Simulation summary

PBE gives Mg2Pt2Sn [P-3m1] a volume of 19.7 Å³ per atom.

PBE predicts that La2Os2CuBr [P-3m1] has a magnetic moment of 0.00 μB per atom.